Calculated properties

Formula	Symmetry	Case	Functional	Atomic volume [Å^3/atom]
MgAg2ZrSe4	I-4	+1.2% isotropic strain within the (001) plane	HSE06	28
YIrP	P-6m2	-	PET-OMat-S (machine-learned potential)	19